Calculated properties

With HISS, we obtain for a substitutional Se on the site of a threefold N with three Ga neighbours, near an interface of SiO2 on polar GaN (1.0 Å from the SiO2/N-face GaN(000-1) interface (interface 2), on the GaN side) (remark: one site in one model; a metastable level in HSE06; includes a wider rearrangement of the stack; its depth differs with its charge; the same calculation in HSE06 missed its lab check) a defect transition level (+2/+1) above E_V of GaN of 0.82 eV.

With HISS, we obtain for an N vacancy with added H and F near the interface of Si3N4 on the polar faces of GaN (1.2 Å into amorphous Si3N4 from interface 1 (Ga face, (0001), of GaN)) (remark: one site in one model; one charge is only metastable; the same calculation in HSE06 missed its lab check) a defect transition level (+1/0) above E_V of GaN of 5.17 eV and a defect transition level (+1/-1) above E_V of GaN of 4.14 eV.

Calculations on a Ga dangling bond (backed by three N) with added SH near the interface of Al2SiO5 on GaN(0001) (0.8 Å from the Al2SiO5/Ga-face GaN(0001) interface (interface 1), on the GaN side) with HISS (remark: one site in one model; a lower structure may be missing; the passivant also bonds to other atoms; a nearby site is lower; a lower state of another sort isn't counted; includes a wider rearrangement of the stack; its depth differs with its charge; the same calculation in HSE06 missed its lab check) yield a defect transition level (+2/0) above E_V of GaN of 2.42 eV.